Calculated properties

* α-MgCl2 [R-3m, No. 166], 2D slab, 2-layer stack: rev-vdW-DF2 cleavage energy 0.20 J/m²
* MnPt2Se6 [C2/m, No. 12], 2D slab, thickness 1 layer: rVV10 cleavage energy 0.41 J/m²
* Li2PtBr6 [P-31m], sheet, 3 layers: MACE-MPA-0+D3(BJ) (machine-learned potential) cleavage energy 0.19 J/m²
* MgV2O2F8 [C2/m], sheet, 3 layers: rVV10 cleavage energy 0.18 J/m²
* ZnRe2O8 [P-3m1], sheet, 2 layers: rev-vdW-DF2 cleavage energy 0.34 J/m²
* ScHf3Te8 [C2/m], sheet, 2 layers: r²SCAN+D3(BJ) cleavage energy 0.36 J/m²
* TeSe2 [R-3m, No. 166], 2D slab, 2-layer stack: rVV10 cleavage energy 0.42 J/m²
* Ti3Se2 [I4/mmm], sheet, 1 layer: r²SCAN+D3(BJ) cleavage energy 0.63 J/m²
* Sn4GeS5Se5 [Cm, No. 8], 2D slab, thickness 1 layer: rVV10 cleavage energy 0.38 J/m²
* ZrS2 [R-3m, No. 166], 2D slab, 3-layer stack: SevenNet-l3i5+D3(BJ) (machine-learned potential) cleavage energy 0.40 J/m²
* Sn3Pt2S10 [C2/m], sheet, 1 layer: rVV10 cleavage energy 0.36 J/m²
* TiSTe [P2/m, No. 10], 2D slab, 4-layer stack: r²SCAN+D3(BJ) cleavage energy 0.44 J/m²
* Sn2Te3 [R-3m, No. 166], 2D slab, 2-layer stack: rVV10 (remark: doubtful) cleavage energy 0.50 J/m²
* Pt4SSe4Te3 [Pm, No. 6], 2D slab, 2-layer stack: rVV10 cleavage energy 0.64 J/m²
* TiBr2 [C2/m, No. 12], 2D slab, 2-layer stack: rVV10 cleavage energy 0.33 J/m²
* SnZnTe2 [P63mc, No. 186], 2D slab, 3-layer stack: PET-OMAD-S+D3(BJ) (machine-learned potential) cleavage energy 0.61 J/m²